Calculated properties

Formula  Symmetry  Theory  Theoretical band gap Eg [eV]
SrLa2WO7  P21/c  HSE06  4.51